r²SCAN+rVV10 predicts that MoO2Cl2 adsorbed on a full inhibitor layer of hexafluoroacetylacetone (enol) (bound by Hhfac + NH2* → C5HO2F6* + NH3; 1.7 per nm²), less one molecule per cell, on amorphous Si3N4 surface with 4.3 NH2 nm⁻² and 4.3 NH nm⁻² (surface cell area 1.16 nm²) (remark: one patch of a glass that a learned potential made; the slab has a lower form) has a shortest distance from the molecule's O to the surface's H of 2.13 Å, a shortest distance from the molecule's Cl to the surface's H of 2.42 Å, a shortest distance from the molecule's Mo to the surface's N of 2.27 Å, a height of the precursor's Mo above the undisturbed layer's top heavy atom of -2.0 Å and a net Bader charge of the adsorbed molecule of -0.21 e.